| formula | space group | method | heat of formation [eV/atom] |
|---|---|---|---|
| Na3ScF6 | No. 225 | r2SCAN+rVV10 | -3.4 |